First-principles data

ordered NbW0.25Mo0.75 (P4/mmm), Mn_Mo (site 1 of 2), 1 in every 12 substituted by DFT (r2SCAN) => a 3.212 angstrom, length of lattice vector c 12.85 angstrom, average nearest-neighbor distance at the 8-coordinate dopant site 2.750 angstrom, relative change in volume per atom -0.800 %